First-principles data

α-cristobalite SiO2(101) with 4.9 single silanols per nm², loss peak (mostly the bend of OH bonded to Al and Si) in the infrared difference spectrum (after less before, reacting groups only, field normal to the surface, 20 cm-1 line width) of the step Al-O-H* + Hf(NMe2)4 → Al-O-Hf(NMe2)3* + HNMe2 (earlier: AlMe3 monomer binds at O-H and loses Me as CH4, then H2O replaces the grafted group's Me with OH, releasing CH4 (twice)), 1.6 nm² cell; r2SCAN+rVV10 (remark: not checked against measurements; the product may have lower forms); equivalent single-line IR intensity of the bleach (peak-height basis, per cell): 190 km/mol
alpha-aluminium oxide [R3̄c], Y_Al–Zr_Al complex, -1 charge state, S = 1, near-C1 symmetry; r2SCAN on HSE06 geometries; total spin population on the Al atoms: 0.06 electrons; total spin population on the O atoms: 0.54 electrons; total spin population on the Y atoms: 0.33 electrons; total spin population on the Zr atoms: 1.08 electrons
Ge₄Se₃S [P1̄], point defect Au_Ge, at the 2i position of the ordered alloy, a site surrounded by 1 S and 2 Se atoms at 2.53 Å on average; HSE06 (remark: this charge state isn't settled); shortest Au–S bond length, q = +1: 2.35 Å; off-center displacement of Au (charge state +1): 0.86 Å
indium zinc oxide (amorphous, 1 In per 2 Zn), O atom (neighbours Zn at 1.89 Å (which has 3 O), Zn at 2.07 Å (4 O), In at 2.29 Å (6 O), In at 2.32 Å (5 O); 2.3 Å from the defect) at an O vacancy (charge 0; the missing O was bonded to 5 Zn; nearest metals Zn at 1.7 Å, Zn at 1.8 Å, Zn at 2.0 Å, Zn at 2.1 Å and Zn at 2.5 Å), spectrum broadened by 1 eV, photon energies calibrated using the experimental ZnO peak; LAK with a full core hole on r2SCAN geometries (remark: not checked against measurements; a learned potential made the glass; it may ionize in a larger cell); O K-edge absorption cross section at the 1st of 3 peaks: 1.17 Mb; O K-edge XAS intensity at the top of peak 2 of 3 (as a cross section): 0.54 Mb; O K-edge XANES intensity at the top of peak 3 of 3 (as a cross section): 0.50 Mb
amorphous In-Ga-Zn oxide (In:Ga:Zn = 10:1:1), hydroxyl's H at interstitial H (charge +1); HSE06 on r2SCAN geometries (remark: such values missed their lab check, which had only other elements; a learned potential made the glass; some sites aren't minima in HSE06; some sites include a lasting rearrangement of the glass); average absolute value of C_Q(²H) across 28 sites: 0.239 MHz; lower end of the range of ²H C_Q magnitudes at 28 sites: 0.112 MHz; maximum magnitude of the ²H quadrupolar coupling constant C_Q over 28 sites: 0.301 MHz; 1σ spread in the magnitude of C_Q(²H) across 28 sites: 0.051 MHz; ⟨abs(C_Q)⟩ of ²H over 6 sites whose O is bonded to 2 In: 0.266 MHz; mean magnitude of the ²H quadrupolar coupling constant C_Q over the 7 sites whose O is bonded to 2 In and 1 Zn: 0.235 MHz
gaseous Ni(OH)(hfac), name: (hexafluoroacetylacetonato)(hydroxo)nickel; G0W0@ωB97X-D3(BJ)//ωB97X-D3(BJ) (remark: not checked against measurements); negative of the energy of occupied level 31 relative to vacuum, counted from the highest, degenerate levels grouped: 17.3 eV; negative of the energy of occupied level 32 relative to vacuum, counted from the highest, degenerate levels grouped: 17.3 eV; negative of the energy of occupied level 33 relative to vacuum, counted from the highest, degenerate levels grouped: 17.8 eV; negative of the energy of occupied level 34 relative to vacuum, counted from the highest, degenerate levels grouped: 18.1 eV; negative of the energy of occupied level 35 relative to vacuum, counted from the highest, degenerate levels grouped: 19.0 eV; negative of the energy of occupied level 36 relative to vacuum, counted from the highest, degenerate levels grouped: 19.0 eV
gas-phase OA reaction Pt(CH₃)₂(cod) + GeH₄ ⟶ PtH(GeH₃)(CH₃)₂(cod), cod: 1,5-cyclooctadiene; ωB97M-V//ωB97X-D3(BJ) (remark: this method missed its lab check on activation energies); H(TS) − H(separated reactants) at 298 K on the singlet (S = 0) surface: 57.3 kJ/mol
a-Al₂O₃ on a-InGaZnO₄, O atom (bonded to 1 H at 0.97 Å and 1 Sn at 1.96 Å with an angle of 109°; bonded to the added H and Sn; 1.1 Å into the amorphous InGaZnO4 from the interface) at Sn on Ga's site with added H (charge +2; 1.1 Å into the amorphous InGaZnO4 from the interface) in a stack; PBEsol ΔSCF on HSE06 geometries (remark: atoms' shifts narrowly missed their lab check; one small model of the interface; includes a wider rearrangement of the stack); O 1s binding energy shift relative to the average inside the defect-free amorphous InGaZnO₄: 1.54 eV; initial-state O 1s CLS vs. the mean line of the defect-free a-InGaZnO₄ interior: 0.68 eV; final-state term in ΔEB(O 1s), taking the interior mean of the defect-free amorphous InGaZnO₄ as zero: 0.86 eV
clean (1̄11)-oriented monoclinic HfO₂ surface, Al atom (bonded to 3 Cl, and to O of the surface) of intact adsorbed AlCl3, adsorbate coverage of 0.76 per nm²; HSE06 ΔSCF on r2SCAN+rVV10 geometries (remark: not checked against measurements); shift in Al 2p3/2 core ionisation energy relative to aluminum attached to 3 Cl in AlCl₃ gas: -2.73 eV
gaseous PF4, name: phosphorus tetrafluoride; binary-encounter-Bethe (BEB) theory on Hartree-Fock orbitals with an ωB97M-V threshold (remark: this method missed its lab check); peak value of the total electron ionisation cross-section Q_ion: 5.97 Å²
amorphous In-Ga oxide (In:Ga = 2:1), O atom (bonded to 3 In and 1 Ga; 3.24 Å from the defect) at an O vacancy (charge +2; the missing O was bonded to 2 In and 2 Ga; nearest metals In at 2.1 Å, Ga at 2.2 Å, In at 2.2 Å, Ga at 2.5 Å and Ga at 3.7 Å); HSE06 on r2SCAN geometries (remark: such values missed their lab check; a learned potential made the glass); NQCC C_Q for ¹⁷O: 1.92 MHz
ruthenium metal (Ru) [P6₃/mmc], brittle cleavage along a (0001) sheet of Se solutes occupying Ru lattice sites, selenium sheet concentration 3.95/nm², equivalent to 1 in every 4 primitive planar cells, neutral supercell, split at an interlayer distance of 2.13 Å; PBEsol on rescaled r2SCAN geometries (remark: not checked against measurements); relaxed work of separation W_sep (both surfaces combined): 4.42 J m-2